According to DFT (r2SCAN), L10 NiFe in P4/mmm has a N(EF) of 0.603 states/eV per atom, a Fermi-surface average of vF of 5.410 10⁵ m/s, a spin polarization near EF of -54.76 % and a largest local magnetic moment (spin contribution) of 2.951 Bohr magnetons. As measured, Fe0.5Ni0.5 (alloy, Fm-3m) has an ordered moment of 2.6 μB (for Fe, neutron diffraction and magnetometry).
According to MACE-MPA-0 (machine-learned potential), a nanosheet of ZnAl2O4 has a lowest optical phonon frequency at Γ (imaginary shown as negative) of 67.60 cm⁻¹.
According to DFT (PBE), Zr2GeSiO8 in #65 (remark: doubtful: it includes the strain energy of another functional's geometry) has an E_form of -2.60 eV/atom.
According to SevenNet-l3i5 (machine-learned potential), Mg2HfGeO6 in #146 has a c44 of 68.70 GPa, a ν_VRH of 0.276, a longitudinal sound velocity vl (polycrystalline) of 6.425 km/s, a shear sound speed (polycrystalline) of 3.573 km/s and a Debye temperature ΘD from the average sound velocity of 535.0 K.
According to DFT (LDA), Ni4In5Ga3 in #215 (remark: doubtful: it includes the strain energy of another functional's geometry) has an E_form of -0.14 eV/atom.
At the DFT (PBE) level, Mg2LaPd9 in #166 shows a DOS within ~0.4 eV of EF of 0.643 states/eV per atom.
According to DFT (PBEsol), Hf2TiSnO8 in P2 has an E_form of -3.03 eV/atom.
At the DFT (PBEsol) level, Si8C5Ge3 in #6 (at a pressure of 10 GPa) shows a DOS within ~0.4 eV of EF of 0.183 states/eV per atom.
According to PET-MAD-S 1.6 (machine-learned potential), AgLiSb2F12 in R-3m (at 7.5 GPa) has a mean atomic volume of 14.9 Å^3/atom.
According to DFT (PBEsol), CuPS2 in #38 has a D_calc of 4.276 g cm⁻³, a nearest-neighbor distance averaged over all atoms of 2.349 angstrom, a cell length a of 3.425 angstrom, a unit-cell edge length b of 3.215 angstrom, a unit-cell parameter c of 11.19 angstrom and a mean bond length between the P site and its 8 nearest neighbours of 2.613 angstrom.
At the PET-OMat-S (machine-learned potential) level, InGa4PSb4 in #160 (+2% equibiaxial strain in (10-10)) shows an E_strained − E_unstrained of 6.308 meV atom⁻¹ and a half-trace of the in-plane stress tensor (compression negative) of 1.685 GPa.
At the DFT (PBEsol) level, Zr3Mn3Sn2 in P-6m2 (on the lattice of Ti3Mn3Sn2) shows a total magnetic moment per atom of 0.82 Bohr magnetons per atom.